Calculated properties

Compound, System, Method, Remark, Result
"mono-F-terminated Si(111), one F per top-layer Si", "etch step (*Si)3Si• + SF4(g) → (*Si)3SiF + SF3(g) (the dangling bond taking F from SF4), periodic surface cell, 1.15 nm² in area", HSE06-D3(BJ)//r2SCAN+rVV10 with a ωB97M-V cluster correction, r2SCAN+rVV10 missed its lab check on barriers; semilocal DFT tends to lower or remove radicals' barriers, "activation energy from the adsorbed state 0.32 eV; TS energy relative to separated reactants 0.02 eV; reverse barrier from the adsorbed products 1.78 eV; maximum energy climb along the path through desorption, from any state to a later one 0.32 eV"
amorphous SiO₂ surface bearing 4.1 OH groups per nm², "reaction O-H* + O-Si(nPr)Cl2* → (O)2Si(nPr)Cl* + HCl (later ligand exchange; following O-H* + Si(nPr)Cl3 → O-Si(nPr)Cl2* + HCl; the grafted Si is bonded to one O of the surface), slab model with a 1.45 nm² lateral cell", rev-vdW-DF2//r2SCAN+rVV10, r2SCAN+rVV10 missed its lab check on barriers; a higher saddle may lie on the way; one patch of a glass that a learned potential made, activation energy 1.28 eV; reverse barrier from the adsorbed products 1.00 eV